Compound	Space group	Case	Theory	Surface energy [J/m2]
tetragonal VCuAl	#129	(001) facet, 8.4 Å thick	PET-OMAD-S (machine-learned potential)	1.7